Computed values

According to GGA-PBE, O-site N (4-fold site) in orthorhombic HfZr2TiO8 (space group Fmm2, no. 42) (1 in 16) has a net spin magnetic moment per cell of 1 Bohr magnetons and a largest atomic spin magnetic moment of 0.549 Bohr magnetons.

At the DFT-LDA level, a neutral Ga interstitial in InGa4N5 (space group I-4) (30-atom cell) (remark: doubtful: the moment doesn't fit the electron count, so bands are partly filled on this k-mesh) shows a net spin magnetic moment per cell of 0.765 Bohr magnetons and a largest atomic spin magnetic moment of 0.079 Bohr magnetons.

At the GGA-PBE level, Hg substituting for Ga in ScGaO3 (space group R3c) (1 in 8) shows a net spin magnetic moment per cell of 0.998 Bohr magnetons and a largest atomic spin magnetic moment of 0.111 Bohr magnetons.

According to r²SCAN, a neutral vacancy on the Sb sublattice in rhombohedral Li6SbAs (space group R-3m, no. 166) (32-atom cell) (remark: doubtful) has a net spin magnetic moment per cell of 1 Bohr magnetons.

According to r²SCAN, a neutral Mg vacancy in LiMgH3 (space group R3c) (70-atom cell) has a net spin magnetic moment per cell of 2 Bohr magnetons and a largest atomic spin magnetic moment of 0.136 Bohr magnetons.

At the r2SCAN+rVV10 level, a neutral vacancy on the Mn sublattice in ilmenite-type MnNiO3 (40-atom cell) shows a net spin magnetic moment per cell of 7 Bohr magnetons and a largest atomic spin magnetic moment of 2.714 Bohr magnetons.

According to r²SCAN, a neutral F interstitial in rutile TiO2 (space group P42/mnm) (24-atom cell) has a net spin magnetic moment per cell of 1 Bohr magnetons and a largest atomic spin magnetic moment of 0.427 Bohr magnetons.

According to PBE+U, Fe-site Sn in rhombohedral bismuth iron oxide (1 in 6) has a net spin magnetic moment per cell of 3.996 Bohr magnetons and a largest atomic spin magnetic moment of 4.286 Bohr magnetons.